First-principles data

hexagonal Ga2Fe6B (P-62m)
functional: r2SCAN
μ_Ga: -0.09 μ_B
μ_B: -0.21 μ_B